{"formula": "Si_Al substitution at the CSL Σ5 (310)[001] symmetric tilt boundary in θ CuAl₂", "case": "substituting for Al 2.3 Å from the boundary plane, one solute atom per 0.91 nm²", "xc": "r²SCAN", "remark": "not checked against measurements", "segregation energy from substitutional solution in the CuAl₂ bulk (negative when the solute is bound) [eV]": 0.02}